First-principles data

With r2SCAN+rVV10, we obtain for In3AsS6 [C2/c, No. 15] a calculated direct gap Eg^dir of 1.20 eV.
With r2SCAN+rVV10, we obtain for B2TeS2 [P-1, No. 2] a calculated direct gap Eg^dir of 0.80 eV.